Computed values

Calculations on AlSc2InN4 (P-4m2) (+0.75% biaxial strain in the (001) plane) with DFT-r2SCAN yield a CBM effective mass of 0.32 m_e.
With DFT-PBEsol, we obtain for LaYSc2O6 (P4/mmm) a CBM effective mass of 0.58 m_e.
With SCAN, we obtain for HZO (HfZrO4) (P-4m2) a CBM effective mass of 0.91 m_e.
With LAK, we obtain for TiSc2SrO6 (R32) a CBM effective mass of 1.21 m_e.
Calculations on Al2Ga3InN6 (Cm) (-1.5% biaxial strain in the (010) plane) with DFT-PBEsol yield a CBM effective mass of 0.21 m_e.
With DFT (LDA), we obtain for Zr4ZnMgO10 (Amm2) a CBM effective mass of 1.51 m_e.
Calculations on In2GeHfO7 (Cm) with DFT-PBE yield a CBM effective mass of 0.37 m_e.
Calculations on bismuth tungstate (Bi2WO6) (Cmce) (+1% uniaxial strain along [001]) with DFT-PBEsol (remark: doubtful) yield a CBM effective mass of 0.31 m_e.
With DFT-PBE, we obtain for Ge7Si3 (R3m) (-0.8% biaxial strain in the (10-10) plane) (remark: doubtful) a CBM effective mass of 0.12 m_e.
Calculations on Cd3Zn2S3Se2 (Cm) (+2.25% uniaxial strain along [001]) with DFT-PBEsol yield a CBM effective mass of 0.10 m_e.
Calculations on a sheet of InI (-0.8% biaxial strain in its plane) with DFT-PBEsol yield a CBM effective mass of 0.21 m_e.
With DFT-r2SCAN, we obtain for TiHfPb2O6 (Fm-3m) (remark: doubtful) a CBM effective mass of 0.85 m_e.